{"compound": "reaction Ni(tmeda)* → Ni* + tmeda* on Ni-terminated δ-Ni2Si(100) (axes b < a < c)", "system": "tmeda: tetramethylethylenediamine", "method": "harmonic transition-state theory on RPBE//rev-vdW-DF2", "log10 of the forward rate constant in s⁻¹ at 200 °C": 7.6, "log10 of the forward rate constant in s⁻¹ at 300 °C": 8.7, "log10 of the forward rate constant in s⁻¹ at 400 °C": 9.4, "log10(k_rev/s⁻¹) at 300 °C, per site at unit coverages": 9.1}
{"compound": "clean (110) facet of W", "system": "reaction Hf(MeCp)2Me(OMe) → C14H19HfO* + H* (by C-H scission; Hf(MeCp)2Me(OMe) = methoxo(methyl)bis(methylcyclopentadienyl)hafnium) at a full inhibitor layer of butanal (bound by butanal → C4H7O* + ½ H2; 4.0 per nm²), A = 1.48 nm² per cell", "method": "optB88-vdW//r2SCAN+rVV10", "remark": "not checked against measurements; a product has no bond to the surface, and might desorb", "reaction energy with the products still adsorbed, referenced to the separated reactants [eV]": 0.21}
{"compound": "a-Al₂O₃/a-SiO₂ interface with a nearby oxygen vacancy", "system": "layer: amorphous SiO₂, distance from interface 1: 4.7 Å, bonded atoms: 2 Si", "method": "HISS", "remark": "one site in one model; a metastable level in HSE06; a lower state of another sort isn't counted; the same calculation in HSE06 missed its lab check", "trap energy ET − EV for the +2/+1 transition, with respect to the a-Al₂O₃ valence band [eV]": 4.27, "trap energy ET − EV for the +1/0 transition, with respect to the a-Al₂O₃ valence band [eV]": 1.38}
{"compound": "amorphous oxide with a metal composition of In:Ga:Zn = 3:2:1", "system": "Zn atom (bonded to 4 O; 3.41 Å from the defect) at interstitial H (charge -1; as H on metal; nearest metals In at 1.7 Å, Zn at 2.8 Å, In at 3.1 Å, Ga at 3.2 Å and Ga at 3.2 Å)", "method": "HSE06 on r2SCAN geometries", "remark": "such values missed their lab check; a learned potential made the glass; usually not the lowest form at this charge", "⁶⁷Zn C_Q [MHz]": 23.0}
{"compound": "Si at the coincidence-site-lattice interface Cu(111)/bcc Ta(110)", "system": "Γ = 1/0.78 atoms/nm², 14:10 interface supercell, twisted by 10.2°, Ta lattice strained 3.1% and -2.7%", "method": "RPBE", "remark": "the same calculation in r2SCAN missed its lab check; an idealized interface, with no sites tried inside the Ta; the conductor would break within itself first", "ΔW_sep per solute atom (Rice-Wang), solute on the Cu fracture surface, negative for embrittlement [eV]": 0.08}
{"compound": "uncovered TiN(100) compared with amorphous SiO₂ having an OH density of 4.1 nm⁻²", "system": "initial uptake of RuO4 after the inhibitor butanethiol (100 Pa; a full layer wherever it stays), 10 Pa precursor partial pressure", "method": "transition-state theory on r2SCAN+rVV10 (no better than guessing on published processes)", "remark": "this method missed its lab check on sticking probabilities; first steps on ideal surfaces, not a film's selectivity; one patch of a glass that a learned potential made; the limits are for a further step that takes 1 s or no time; the slab has a lower form; this approach missed its lab check on selectivity; uptake on TiN(100) is rough", "log₁₀ of uptake rate on TiN(100) over SiO₂ (lower limit, 150 °C)": -0.2, "log₁₀ of uptake rate on TiN(100) over SiO₂ (lower limit, 250 °C)": 0.0, "log₁₀ of uptake rate on TiN(100) over SiO₂ (lower limit, 350 °C)": 0.1, "upper-bound log10 uptake-rate ratio TiN(100)/SiO₂ at 150 °C": 11.8, "upper-bound log10 uptake-rate ratio TiN(100)/SiO₂ at 250 °C": 12.0, "upper-bound log10 uptake-rate ratio TiN(100)/SiO₂ at 350 °C": 12.2}
{"compound": "CH₄* ⟶ CH₃* + H* at the Si-terminated (011) facet of PtSi (lattice constants b < a < c)", "method": "harmonic transition-state theory on optB88-vdW//rev-vdW-DF2", "remark": "the same calculation in rev-vdW-DF2 missed its lab check on barriers", "log10 of the forward rate constant in s⁻¹ at 200 °C": -2.7, "log10 of the forward rate constant in s⁻¹ at 300 °C": -0.4, "log10 of the forward rate constant in s⁻¹ at 400 °C": 1.2, "log10(k_rev/s⁻¹) at 300 °C, per site at unit coverages": -7.4, "log10 of the probability of reaction per surface impingement from the gas at 300 °C": -11.6}
{"compound": "O vacancy in amorphous Ga–Zn–O with a cation ratio Ga:Zn of 5:1", "system": "averaged over 7 sites with 2 Ga and 1 Zn around the O site", "method": "HSE06", "remark": "a learned potential made the glass; not checked against measurements; the RPA puts such levels lower in energy", "(0/2+) transition level below the conduction band [eV]": 0.65, "(+2/0) charge transition level below the conduction band minimum, after any downhill hop in each charge state [eV]": 0.48, "Ec − Et(+2/0), both charges kept at one site [eV]": 0.67}
{"compound": "bare Mo(110)", "system": "reaction [C6H5N]H* + ZnEt2 → [C6H5N]ZnEt* + C2H6 (ZnEt2 = diethylzinc) at a full inhibitor layer of aniline (bound by aniline → C6H6N* + ½ H2; 2.6 per nm²), 1.54 nm² cell, gas at 10 Pa", "method": "transition-state theory on rev-vdW-DF2//r2SCAN+rVV10", "remark": "not checked against measurements; with estimated vibrations", "log10 of the fraction of impinging molecules that react at 250 °C": -12.9}
{"compound": "diamond-cubic Ge", "system": "Ga(Ge) defect, [defect] = 1×10²⁰ cm⁻³, q = -1, ignoring scattering from mobile carriers", "method": "r2SCAN + T-matrix and Boltzmann transport", "remark": "this method missed its lab check on dopants that give free carriers", "lattice thermal conductivity reduction at 300 K [%]": 5.7, "1/κ_defective − 1/κ_pristine at 300 K [m K/kW]": 0.99}
{"compound": "gas-phase reaction GaCl2(OH) → GaCl2 + OH", "method": "a collision-limit estimate on ωB97M-V//PBE0-D3(BJ)", "remark": "not checked against measurements", "log₁₀ of the upper-bound high-pressure-limit rate coefficient in s⁻¹ at 200 °C": -27.4, "log₁₀ of the upper-bound high-pressure-limit rate coefficient in s⁻¹ at 300 °C": -19.5, "log₁₀ of the upper-bound high-pressure-limit rate coefficient in s⁻¹ at 400 °C": -14.0}
{"compound": "interstitial Zn in borosilicate glass at 4 B : 15 Si", "system": "in the 0 charge state, mean over the most stable site of each cell", "method": "r2SCAN", "remark": "this method missed its lab check; the glass is a bond-switching model", "nearest-neighbor distance of Zn [Å]": 3.54}
{"compound": "amorphous oxide with a metal composition of In:Ga:Zn = 4:1:1", "system": "O atom (bonded to 3 In and 1 Zn; 3.30 Å from the defect) at an O vacancy (charge +2; the missing O was bonded to 3 In and 1 Ga; nearest metals Ga at 1.6 Å, In at 2.1 Å, In at 2.5 Å, In at 2.8 Å and In at 3.3 Å)", "method": "LAK on r2SCAN geometries", "remark": "such values missed their lab check; a learned potential made the glass", "¹⁷O quadrupole coupling constant (C_Q) [MHz]": 1.97}
{"compound": "breaking of the Si-N bond in a cluster model of SiCN, Si(CH₃)(NH₂)₂-NHSiH₃, on reaction with OH⁻ in the aqueous phase", "system": "explicit solvation by 3 further H2O, 1 mol dm⁻³ etchant, by an associative mechanism", "method": "ωB97M-V/SMD//B3LYP-D4", "remark": "this method missed its lab check; the change with temperature is unreliable; ωB97M-V's Si-N barriers are far below those from measured etch rates", "largest free energy barrier at 80 °C measured from the reactants or any preceding minimum [kJ/mol]": 85.7, "log10 k (Eyring, per bond, k in s⁻¹, 80 °C, 1 M etchant)": 0.2}
{"compound": "a 2-atom Au cluster on bare TiN(100)", "system": "lowest form found, unreacted with the surface", "method": "r2SCAN+rVV10", "remark": "this method missed its lab check; the program warned about an electronic state", "per-atom dissociation energy of the supported cluster into isolated adatoms [eV]": 0.03, "E_detach (one atom to an isolated adatom) [eV]": 0.07, "excess energy per atom relative to the bulk metal [eV]": 0.95, "Eb = (E_slab + n E_atom − E_cluster/slab)/n [eV]": 2.87}
{"compound": "adlayer of atomic Ti on Si/Ti-terminated C54-TiSi2(131) (axes a < b < c)", "system": "in-plane cell area 1.11 nm²", "method": "rev-vdW-DF2", "remark": "not checked against measurements; lies above a mixture of thinner and denser layers in rev-vdW-DF2; the program warned about an electronic state", "E_f per adsorbate at 10.9 nm⁻² (average, referenced to bulk Ti) [eV]": 0.11, "E_f per adsorbate at 12.7 nm⁻² (average, referenced to bulk Ti) [eV]": 0.10}